Calculated properties

compound; symmetry; system; theory; result
W5As4; I4/m, #87; -; TASK; electronic density of states near the Fermi level (within about 0.2 eV) 0.338 states/eV per atom
SrMg2Hg6; Immm, #71; biaxial ε_∥ = +2.4%, (001) plane; DFT-r2SCAN; cell volume per atom 25.6 A^3/atom
Mo4SeTe7; P3m1, #156; (0001)-plane biaxial strain: -3.6%, cell clamped out of plane; PBE0@PBE; theoretical electronic band gap 1.61 eV
C12H16CdN2O8; C2/m, #12; P = 3 GPa; r2SCAN+D3(BJ); conduction-band effective mass 1.71 m_e